DFT (r2SCAN) run on Be1 Cu2 Se4 Si1 (space group I-42m), self-localized electron (remark: no self-trapped carrier was found) finished: E_trap = 0.00 eV
DFT (r2SCAN) run on As1 Zn1 (space group Pbca), self-localized electron (remark: no self-trapped carrier was found) finished: E_trap = 0.00 eV
DFT (r2SCAN) run on Hf2 N2 S1 (space group P-3m1), self-localized electron (remark: no self-trapped carrier was found) finished: E_trap = 0.00 eV
DFT (r2SCAN) run on Ba1 In2 O4 (space group P21/c), self-localized electron (remark: no self-trapped carrier was found) finished: E_trap = 0.00 eV
r2SCAN+rVV10 run on In4 Se3 (space group Pnnm), self-localized electron (remark: no self-trapped carrier was found) finished: E_trap = 0.00 eV
DFT (r2SCAN) run on Ba2 O8 Si3 (space group P21/c), small hole polaron finished: E_trap = 1.16 eV, level position above the VBM = 2.64 eV, lattice deformation energy = 1.48 eV
DFT (r2SCAN) run on Ca6 Hf1 O8 (space group Fm-3m), small hole polaron finished: E_trap = 0.51 eV, level position above the VBM = 1.53 eV, lattice deformation energy = 1.02 eV
DFT (r2SCAN) run on Mg1 P4 (space group P21/c), small hole polaron (remark: no self-trapped carrier was found) finished: E_trap = 0.00 eV
DFT (r2SCAN) run on SrSnTeO6 (space group P312), self-trapped electron finished: E_trap = 0.21 eV, Ec − Et = 1.64 eV, lattice deformation energy = 1.43 eV
DFT (r2SCAN) run on Bi1 Mg1 O5 V1 (space group P21/c), small hole polaron finished: E_trap = 0.47 eV, level position above the VBM = 1.23 eV, lattice deformation energy = 0.76 eV, barrier height for site-to-site hopping = 0.14 eV
DFT (r2SCAN) run on YScO3 (space group Ibca), self-trapped hole finished: E_trap = 0.61 eV, level position above the VBM = 1.72 eV, lattice deformation energy = 1.11 eV
r2SCAN+rVV10 run on Al1 Sb3 Sr3 (space group Cmce), small hole polaron (remark: no self-trapped carrier was found) finished: E_trap = 0.00 eV
DFT (r2SCAN) run on B1 Ca1 Ga1 O4 (space group Ccc2), self-localized electron (remark: no self-trapped carrier was found) finished: E_trap = 0.00 eV
DFT (r2SCAN) run on olivine Mg2GeO4, self-localized electron (remark: no self-trapped carrier was found) finished: E_trap = 0.00 eV
DFT (r2SCAN) run on orthorhombic FeSi2, self-localized electron (remark: no self-trapped carrier was found) finished: E_trap = 0.00 eV
DFT (r2SCAN) run on Ba1 Ca1 O2 (space group Pnma), small hole polaron finished: E_trap = 0.44 eV, level position above the VBM = 1.22 eV, lattice deformation energy = 0.78 eV
DFT (r2SCAN) run on Al1 Ba1 Nb1 O5 (space group C2/c), self-localized electron finished: E_trap = 0.44 eV, Ec − Et = 1.04 eV, lattice deformation energy = 0.60 eV
DFT (r2SCAN) run on orthorhombic BaSi2 (space group Pnma), self-trapped hole (remark: no self-trapped carrier was found) finished: E_trap = 0.00 eV
DFT (r2SCAN) run on In1 S6 Sc1 Y2 (space group R3), small hole polaron finished: E_trap = 0.15 eV, level position above the VBM = 1.06 eV, lattice deformation energy = 0.91 eV
DFT (r2SCAN) run on Ge3 O4 (space group P42/mbc), self-localized electron finished: E_trap = 0.01 eV, Ec − Et = 1.60 eV, lattice deformation energy = 1.59 eV
DFT (r2SCAN) run on orthorhombic perovskite SrHfO3 (space group Pnma), self-localized electron (remark: no self-trapped carrier was found) finished: E_trap = 0.00 eV
r2SCAN+rVV10 run on AgBiP2Se6 (space group R-3), self-trapped hole finished: E_trap = 0.09 eV, level position above the VBM = 0.35 eV, lattice deformation energy = 0.26 eV
DFT (r2SCAN) run on antiperovskite Mg3BiN, small hole polaron (remark: no self-trapped carrier was found) finished: E_trap = 0.00 eV
DFT (r2SCAN) run on Ba1 Pd2 S4 (space group P21/m), self-localized electron (remark: no self-trapped carrier was found) finished: E_trap = 0.00 eV
DFT (r2SCAN) run on Pd1 Se1 (space group P42/mbc), small hole polaron (remark: no self-trapped carrier was found) finished: E_trap = 0.00 eV
DFT (r2SCAN) run on Ge1 Mg2 Se4 (space group Pnma), small hole polaron (remark: no self-trapped carrier was found) finished: E_trap = 0.00 eV
DFT (r2SCAN) run on As2 O6 Pb1 (space group P-31m), self-localized electron finished: E_trap = 0.31 eV, Ec − Et = 1.90 eV, lattice deformation energy = 1.59 eV, barrier height for site-to-site hopping = 0.31 eV
DFT (r2SCAN) run on B1 Ba1 Bi1 S4 (space group C2/m), self-localized electron finished: E_trap = 0.56 eV, Ec − Et = 1.94 eV, lattice deformation energy = 1.38 eV
DFT (r2SCAN) run on AgNiSbS3 (space group P212121), self-trapped hole (remark: no self-trapped carrier was found) finished: E_trap = 0.00 eV
DFT (r2SCAN) run on Zn8TeSe7 (space group F-43m), self-trapped hole (remark: no self-trapped carrier was found) finished: E_trap = 0.00 eV
DFT (r2SCAN) run on As1 Mg2 N3 (space group Cmc21), self-localized electron (remark: no self-trapped carrier was found) finished: E_trap = 0.00 eV
r2SCAN+rVV10 run on Cl6 Cs2 Li1 Sc1 (space group R-3m), self-localized electron finished: E_trap = 0.75 eV, Ec − Et = 1.63 eV, lattice deformation energy = 0.88 eV